Within r2SCAN with spin–orbit coupling, electrons in Rh2BaB2 (I4/mmm) (remark: The undoped crystal's own electrons and holes change the coefficient by 10 μV/K or more up to 10²¹ per cm³ at 300 K, up to 10²¹ at 600 K and up to 10²¹ at 900 K, and the second set's often at heavier doping and lower temperature too. Those values, of which some even have their sign reversed, hang on the overlap, and on giving electrons and holes the same relaxation time. r2SCAN can close a real gap) is found to have a thermopower at 900 K for a doping level of 1e+18 cm⁻³ of 16 μV K⁻¹, a thermopower at 900 K for a doping level of 1e+19 cm⁻³ of 16 μV K⁻¹, a thermopower at 900 K for a doping level of 1e+20 cm⁻³ of 15 μV K⁻¹ and a thermopower at 900 K for a doping level of 1e+21 cm⁻³ of 3 μV K⁻¹.
SnCrO4 (C2/m) (calculated at 300 K) was studied in r2SCAN+U, where its phonon thermal conductivity (κ_ph) equals 28 W/mK, its κ_lat without phonon-isotope scattering equals 29 W/mK, its κ_L at 100 nm grain size equals 16 W/mK, its thermal diffusivity α (lattice only) equals 10 mm²/s, its constant-volume heat capacity equals 2.79 MJ/(m³ K) and its anharmonic linewidth/frequency (heat-capacity-weighted, %) equals 1.2.
Within r2SCAN with spin–orbit coupling, holes in In3SbS6 (P2_1/m) is found to have a maximum power factor divided by relaxation time at 300 K of 7.6 ×10¹⁰ W/(m K² s), a maximum power factor divided by relaxation time at 600 K of 15 ×10¹⁰ W/(m K² s) and a maximum power factor divided by relaxation time at 900 K of 20 ×10¹⁰ W/(m K² s).
BiSr4AsO (I4mm) was studied in r2SCAN+rVV10, where its distance between the nearest strontium and oxygen atoms equals 2.46 Å, its distance between the nearest strontium and arsenic atoms equals 3.11 Å and its distance between the nearest strontium and bismuth atoms equals 3.39 Å.
Mn2P2O7 (P2_1/c) was studied in r2SCAN+U, where its root-mean-square displacement of manganese atoms along a at 298 K equals 0.096 Å, its rms vibrational amplitude of Mn in the b direction at 298 K equals 0.081 Å, its u_rms of Mn along c at 298 K equals 0.083 Å, its root-mean-square displacement of phosphorus atoms along a at 298 K equals 0.069 Å, its rms vibrational amplitude of P in the b direction at 298 K equals 0.070 Å and its u_rms of P along c at 298 K equals 0.074 Å.
Electrons in RhYTe (F-43m) was studied in r2SCAN with spin–orbit coupling (remark: The undoped crystal's own electrons and holes change the coefficient by 10 μV/K or more up to 10¹⁸ per cm³ at 600 K and up to 10¹⁹ at 900 K, and the second set's often at heavier doping and lower temperature too. Those values hang on the gap, and on giving electrons and holes the same relaxation time. r2SCAN usually makes a gap too narrow. HSE06 gives these bands a gap of 0.79 eV), where its maximum PF/τ at 300 K with a Seebeck coefficient of at least 100 μV/K in magnitude equals 18 ×10¹⁰ W/(m K² s).
MoLa3O7 (P2_12_12_1) was studied in r2SCAN+U, where its average on-site force constant of La equals 192 N/m, its average on-site force constant of Mo equals 477 N/m and its average on-site force constant of O equals 155 N/m.
MoCr2Si6 (C222) was studied in r2SCAN, where its max. polar LO freq. equals 498 cm-1.